DFT results

r²SCAN gives ScCo4Si2 (P42/mnm) an interband part of Im ε(ω) at a photon energy of 3 eV of 10 and an interband part of Im ε(ω) at a photon energy of 5 eV of 8.5.
r²SCAN predicts that orthorhombic Mg<sub>2</sub>Zr (Cmcm) has an interband part of Im ε(ω) at a photon energy of 0.5 eV of 96, an interband part of Im ε(ω) at a photon energy of 0.75 eV of 72, an interband part of Im ε(ω) at a photon energy of 1 eV of 50, an interband part of Im ε(ω) at a photon energy of 1.25 eV of 37, an interband part of Im ε(ω) at a photon energy of 1.5 eV of 27 and an interband part of Im ε(ω) at a photon energy of 2 eV of 20.
r²SCAN predicts that orthorhombic Sc<sub>2</sub>Zn (Cmcm) has an interband part of Im ε(ω) at a photon energy of 0.5 eV of 62, an interband part of Im ε(ω) at a photon energy of 0.75 eV of 32, an interband part of Im ε(ω) at a photon energy of 1 eV of 28, an interband part of Im ε(ω) at a photon energy of 1.25 eV of 25, an interband part of Im ε(ω) at a photon energy of 1.5 eV of 17 and an interband part of Im ε(ω) at a photon energy of 2 eV of 16.
r²SCAN gives hexagonal Ca<sub>3</sub>PtSn<sub>3</sub>Ge<sub>2</sub> (P-62m) an interband part of Im ε(ω) at a photon energy of 0.5 eV of 33, an interband part of Im ε(ω) at a photon energy of 0.75 eV of 25, an interband part of Im ε(ω) at a photon energy of 1 eV of 25, an interband part of Im ε(ω) at a photon energy of 1.25 eV of 19, an interband part of Im ε(ω) at a photon energy of 1.5 eV of 30 and an interband part of Im ε(ω) at a photon energy of 2 eV of 25.
r²SCAN gives cubic Ca<sub>6</sub>Mg<sub>2</sub>P (Fm-3m) an interband part of Im ε(ω) at a photon energy of 0.5 eV of 41, an interband part of Im ε(ω) at a photon energy of 0.75 eV of 23, an interband part of Im ε(ω) at a photon energy of 1 eV of 18, an interband part of Im ε(ω) at a photon energy of 1.25 eV of 15, an interband part of Im ε(ω) at a photon energy of 1.5 eV of 12 and an interband part of Im ε(ω) at a photon energy of 2 eV of 4.8.
r²SCAN gives tetragonal Y<sub>2</sub>Ni<sub>4</sub>GeP<sub>3</sub> (P-4m2) an interband part of Im ε(ω) at a photon energy of 0.5 eV of 50, an interband part of Im ε(ω) at a photon energy of 0.75 eV of 35, an interband part of Im ε(ω) at a photon energy of 1 eV of 26, an interband part of Im ε(ω) at a photon energy of 1.25 eV of 17, an interband part of Im ε(ω) at a photon energy of 1.5 eV of 16 and an interband part of Im ε(ω) at a photon energy of 2 eV of 16.
r²SCAN predicts that tetragonal ScNiIn<sub>2</sub> (I4/mmm) has an interband part of Im ε(ω) at a photon energy of 3 eV of 15 and an interband part of Im ε(ω) at a photon energy of 5 eV of 7.5.
r²SCAN predicts that hexagonal Sc<sub>4</sub>C<sub>2</sub>BiAs (P-6m2) has an interband part of Im ε(ω) at a photon energy of 3 eV of 9.7 and an interband part of Im ε(ω) at a photon energy of 5 eV of 8.5.
r²SCAN gives orthorhombic Ti<sub>3</sub>ZnO (Cmcm) an interband part of Im ε(ω) at a photon energy of 3 eV of 14 and an interband part of Im ε(ω) at a photon energy of 5 eV of 6.9.
r²SCAN gives monoclinic PdAu<sub>2</sub>Zn<sub>6</sub> (C2/m) an interband part of Im ε(ω) at a photon energy of 3 eV of 10 and an interband part of Im ε(ω) at a photon energy of 5 eV of 5.1.
r²SCAN gives monoclinic ordered CaSn<sub>0.5</sub>Ge<sub>0.5</sub> (P2<sub>1</sub>/m) an interband part of Im ε(ω) at a photon energy of 3 eV of 16 and an interband part of Im ε(ω) at a photon energy of 5 eV of 5.9.
r²SCAN gives tetragonal CaLa<sub>2</sub>Pd<sub>9</sub> (P4/mmm) an interband part of Im ε(ω) at a photon energy of 0.5 eV of 6.4, an interband part of Im ε(ω) at a photon energy of 0.75 eV of 2.7, an interband part of Im ε(ω) at a photon energy of 1 eV of 2.1, an interband part of Im ε(ω) at a photon energy of 1.25 eV of 3.1, an interband part of Im ε(ω) at a photon energy of 1.5 eV of 8.8 and an interband part of Im ε(ω) at a photon energy of 2 eV of 19.